Computed values

r2SCAN run on amorphous In-Zn-O with In:Zn = 5:1, In atom (bonded to 5 O; 3.75 Å from the defect) at an O vacancy (charge 0; the missing O was bonded to 3 In; nearest metals In at 1.6 Å, In at 1.7 Å, In at 2.0 Å and In at 3.8 Å) (remark: such values missed their lab check, which had only other elements; a learned potential made the glass; the sign means little, as η is near 1) finished: ¹¹⁵In quadrupole coupling C_Q (eQV_zz/h) = 89 MHz, quadrupole asymmetry parameter η = 0.98